Within r2SCAN-D4//ωB97X-D3(BJ), the gas-phase dissociative electron attachment e⁻ + SnMe2(OH) → SnMe2 + OH⁻ (remark: not checked against measurements) is found to have a thermochemical reaction threshold ΔE(0 K) of 1.31 eV.

Within r2SCAN+rVV10, one Ne atom in vitreous Nb2O5 (at one supercell's bottleneck, ringed by 7 Nb and 7 O atoms and centred 1.17 Å from the nearest atom of the empty host, with a closest Ne–O contact of 2.35 Å) (remark: a learned potential made the glass; bonds of the glass change; the top is approximate, as no saddle converged) is found to have a site-to-site jump distance across the barrier of 4.3 Å, a largest shift in position of a glass atom from before to after the hop of 0.3 Å, an E_TS − E(shallower site) for that single hop at coarser settings of 0.26 eV and an E_TS − E(deeper site) for that single hop at coarser settings of 0.58 eV.

Within DD-r2SCAN, a substitutional Al impurity at the Hf site complexed with an O vacancy defect in hafnium oxide (HfO2) (Pca2_1) (most stable configuration of each charge state) (remark: its two charges lie on unlike sites or axes; not checked against measurements) is found to have a transition level ε(+1/0) measured from the VBM of 4.45 eV, a pressure coefficient of ε(+1/0) − E_V of -40 meV/GPa and a pressure coefficient of the energy separation from the (+1/0) level up to the CBM of 52 meV/GPa.

Within rev-vdW-DF2, the reaction Mo(CH2CHCH2)(Cp)* → Mo(CH2CHCH2)* + (Cp)* on Mo(110) (remark: this method missed its lab check; close to its periodic image, so may depend on the cell's size; DFT didn't follow the whole path) is found to have an activation energy from the adsorbed reactant of 0.89 eV.